Calculated properties

According to r²SCAN, Ru2TiGe (space group Fm-3m) has a magnetic moment per atom of 0.00 μB per atom. According to HSE06, trigonal CaMg2N2 (space group P-3m1, No. 164) has a magnetic moment per atom of 0.00 μB per atom. At the r2SCAN+rVV10 level, monoclinic Cu2ZrCl6 (space group C2/m, No. 12) shows a magnetic moment per atom of 0.00 μB per atom. At the r2SCAN+rVV10 level, monoclinic Na3BiO4 (space group P2/c, No. 13) shows a magnetic moment per atom of 0.00 μB per atom. At the HSE06 level, rhombohedral MgCd2TeO6 (space group R3, No. 146) shows a magnetic moment per atom of 0.00 μB per atom. At the HSE06 level, Al2N3H3 (space group Imm2) shows a magnetic moment per atom of 0.00 μB per atom. According to r2SCAN+rVV10, hexagonal B2S3 (space group P-6c2, No. 188) has a magnetic moment per atom of 0.00 μB per atom. At the r2SCAN+rVV10 level, cubic RbK2As (space group Fm-3m, No. 225) shows a magnetic moment per atom of 0.00 μB per atom. At the LDA level, monoclinic BaP2O5F2 (space group C2, No. 5) shows a magnetic moment per atom of 0.00 μB per atom. According to r²SCAN, Mg7Hg4 (space group Ibam) has a magnetic moment per atom of 0.00 μB per atom. According to r2SCAN+rVV10, hexagonal K3Na2Hg3 (space group P63/mcm, No. 193) has a magnetic moment per atom of 0.00 μB per atom. At the r2SCAN+rVV10 level, In2PoSe2 (space group R3m) shows a magnetic moment per atom of 0.00 μB per atom. According to r2SCAN+rVV10, BaTlBi (space group P3m1) has a magnetic moment per atom of 0.00 μB per atom. At the r2SCAN+rVV10 level, orthorhombic HgIBr (space group I212121, No. 24) shows a magnetic moment per atom of 0.00 μB per atom. According to r²SCAN, cubic PtCdGe (space group F-43m, No. 216) has a magnetic moment per atom of 0.00 μB per atom. According to r2SCAN+rVV10, trigonal Mg3Ga4Se6S3 (space group P-3m1, No. 164) has a magnetic moment per atom of 0.00 μB per atom. At the PBEsol level, hexagonal Pd2BiSb (space group P-6m2, No. 187) shows a magnetic moment per atom of 0.00 μB per atom. At the r2SCAN+rVV10 level, rhombohedral KIO3 (space group R3c, No. 161) shows a magnetic moment per atom of 0.00 μB per atom. According to r2SCAN+rVV10, triclinic BaThTe4 (space group P-1, No. 2) has a magnetic moment per atom of 0.00 μB per atom. According to HSE06, PbCl2-type ThS2 (space group Pnma) has a magnetic moment per atom of 0.00 μB per atom. According to r2SCAN+rVV10, tetragonal Ag2PbZnS4 (space group I-4, No. 82) has a magnetic moment per atom of 0.00 μB per atom. At the r²SCAN level, Nd2Ti2O7 (space group P-1) (remark: 4f moments left out) shows a magnetic moment per atom of 0.00 μB per atom. According to r²SCAN, Pt3CuGa8 (space group Pm-3m) has a magnetic moment per atom of 0.00 μB per atom. According to r²SCAN, rhombohedral Hg4Tl2In (space group R-3m, No. 166) has a magnetic moment per atom of 0.00 μB per atom. According to r²SCAN, trigonal Ni2Ir7C (space group P-3m1, No. 164) has a magnetic moment per atom of 0.00 μB per atom. At the r2SCAN+rVV10 level, monoclinic Rb2Sr2Zn2Te7 (space group C2/m, No. 12) shows a magnetic moment per atom of 0.00 μB per atom. At the PBE level, LiCdGaF6 (space group P-31c) shows a magnetic moment per atom of 0.00 μB per atom. At the r²SCAN level, orthorhombic UMoB2 (space group Pnma, No. 62) shows a magnetic moment per atom of 0.00 μB per atom. According to PBEsol, orthorhombic LiCaHg (space group Imm2, No. 44) has a magnetic moment per atom of 0.00 μB per atom. At the r²SCAN level, Zr2SnB2 (space group R-3m) shows a magnetic moment per atom of 0.00 μB per atom. According to r²SCAN, SrHgS2 (space group I41/amd) has a magnetic moment per atom of 0.00 μB per atom. At the r²SCAN level, tetragonal K2PbP4O12 (space group I-4, No. 82) shows a magnetic moment per atom of 0.00 μB per atom.